Formula	Symmetry	Functional	Remark	Result
6R-tantalum(IV) sulfide	-	r2SCAN+rVV10	the magnetic order is undecided	largest site-resolved magnetic moment 0.06 μ_B; J_s 0.00 T; magnitude of the spin polarisation P at the Fermi energy 0.0 %
Sillén-type BaBiO2Br	#63	r2SCAN+rVV10	-	magnetic moment 0.00 Bohr magnetons per atom